{"formula": "non-crystalline In-Ga oxide of metal composition In:Ga = 3:1", "case": "In atom (bonded to 6 O; to 5 O without the defect; 3.69 Å from the defect) at an O vacancy holding one H (charge +1; as H on metal; the missing O was bonded to 4 In; nearest metals In at 2.2 Å, In at 2.3 Å, In at 2.3 Å, In at 2.4 Å and In at 3.6 Å)", "xc": "r2SCAN meta-GGA", "remark": "not checked against measurements; a learned potential made the glass; without the cell's charged background, about 0.2 eV higher per unit of positive charge; with the core hole its sign may differ", "initial-state In 1s binding energy relative to the average for indium in the defect-free film [eV]": 0.21, "initial-state indium 1s core-electron binding energy minus that of the same atom without the defect [eV]": -0.17}